Zr2Ni2Hg in P4/mbm; r2SCAN meta-GGA; density 9.86 g/cc; formation energy with respect to competing phases -34 meV/atom; E_coh per atom 4.67 eV per atom; total DOS at the Fermi energy 0.80 per eV per atom